Computed values

rutile SnO$_{2}$, neutral interstitial H atom, 24-atom simulation cell, Sn-rich chemical potentials by r2SCAN+rVV10 (remark: doubtful: it includes the strain energy of another functional's geometry) => E$_{f}$ 0.73 eV